| Compound | Symmetry | System | Functional | Remark | Result |
|---|---|---|---|---|---|
| SnAl4O7 | Pmn21 | Bi_Sn, 1-in-4 replacement | vdW-DF-cx | - | calculated widest gap near the Fermi level 2.167 eV; calculated gap between filled and empty levels 0.331 eV |
| CdZn7SeTe7 | P1 | I_Te (site 2 of 7), 1-in-14 replacement | hybrid DFT (HSE06) | - | calculated widest gap near the Fermi level 1.782 eV; calculated gap between filled and empty levels 0.000 eV |
| Pb4Cd3S5Te2 | P1 | V_Pb^{×} (site 2 of 4), 28 atoms/cell | hybrid DFT (HSE06) | - | calculated widest gap near the Fermi level 1.335 eV; calculated gap between filled and empty levels 0.000 eV |
| InGa2P3 | P3m1 | V_Ga^{×} (site 1 of 4), 36 atoms/cell | hybrid DFT (HSE06) | doubtful: a hybrid seldom loses a moment, so this one has probably kept a false state from its start | calculated widest gap near the Fermi level 1.177 eV; calculated gap between filled and empty levels 0.000 eV; net spin moment of the cell 0.000 μB; largest spin moment on one atom 0.005 μB |